Computed values

[r²SCAN] (01-18) Ba1 Ca2 N4 O1 Zn4 surface in #166: valence band maximum below the vacuum level = 2.9 eV